Simulation summary

compound & space group & system & functional & result \\
\hline
Sr$_{2}$PCl & I4$_{1}$/amd & - & r2SCAN & average volume per atom 29.8 Å^3/atom \\
CaYMnGe2 & Cmcm & transition: Néel & PBE linear response & Curie-Weiss temperature from linear response -519 K; width of the magnon spectrum calculated by linear response 104 meV \\
Mn$_{2}$(CO$_{3}$)(SeO$_{3}$) & R3 & - & r2SCAN+U & average volume per atom 11.5 Å^3/atom \\
RbKBr & P3m1 & - & r2SCAN+rVV10 & average volume per atom 52.4 Å^3/atom \\